Simulation summary

tin tungsten oxide Sn2WO5 (P21/c, No. 14), interstitial silicon (Si_i) by the study of a defect in HSE06 (with r²SCAN+rVV10's lattice and size correction) => HSE06 donor ionization energy 0.39 eV, depth of the deepest CTL from the closest band edge (HSE06 hybrid functional) 1.11 eV